DFT results

CaAg2GeF8 (Cmmm, #65), (010) face, 11.4 Å film by DFT (PBEsol) -> surface energy 0.07 J/m2